DFT results

r²SCAN+U run on monoclinic Ge2NiO6Zn [P2_1/c] finished: maximum spin moment within an atomic sphere = 1.72 μ_B, energy by which the best altermagnetic configuration is favored over the best non-altermagnetic one = -2.4 meV per magnetic atom
r2SCAN run on NbCrIr6 [P-6m2] finished: maximum spin moment within an atomic sphere = 2.24 μ_B
r²SCAN+U run on RbUBr5 [C2/c] finished: maximum spin moment within an atomic sphere = 1.96 μ_B, average spin splitting in the highest 1 eV of occupied states = 0.013 eV, mean spin-splitting energy over the first 1 eV of the unoccupied bands = 0.011 eV, energy by which the best altermagnetic configuration is favored over the best non-altermagnetic one = 0.0 meV per magnetic atom
r²SCAN+U run on V(OH)F [P212121] finished: maximum spin moment within an atomic sphere = 2.28 μ_B, energy by which the best altermagnetic configuration is favored over the best non-altermagnetic one = -0.4 meV per magnetic atom
r2SCAN run on Ca9Fe2N8 [C2/m] finished: maximum spin moment within an atomic sphere = 1.60 μ_B
r2SCAN run on tetragonal CoHf4Pd [P4/mcc] finished: maximum spin moment within an atomic sphere = 0.32 μ_B
r2SCAN run on orthorhombic CaCoIr [Imma] finished: maximum spin moment within an atomic sphere = 1.77 μ_B, average spin splitting in the highest 1 eV of occupied states = 0.220 eV, mean spin-splitting energy over the first 1 eV of the unoccupied bands = 0.22 eV, maximum spin polarisation of the current = 80 %, energy by which the best altermagnetic configuration is favored over the best non-altermagnetic one = 9.3 meV per magnetic atom
r2SCAN run on orthorhombic Fe2In3Sr [Cmcm] finished: maximum spin moment within an atomic sphere = 2.88 μ_B, energy by which the best altermagnetic configuration is favored over the best non-altermagnetic one = -301 meV per magnetic atom
r2SCAN run on orthorhombic LiO4Pd2 [Imma] finished: maximum spin moment within an atomic sphere = 0.52 μ_B, energy by which the best altermagnetic configuration is favored over the best non-altermagnetic one = -16 meV per magnetic atom
r2SCAN run on rhombohedral F6RuSr [R-3m] finished: maximum spin moment within an atomic sphere = 1.18 μ_B
r2SCAN run on W3Cr3B4 [Amm2] finished: maximum spin moment within an atomic sphere = 1.76 μ_B
r²SCAN+U run on tetragonal CaFeMg14O16 [P4/mmm] finished: maximum spin moment within an atomic sphere = 3.45 μ_B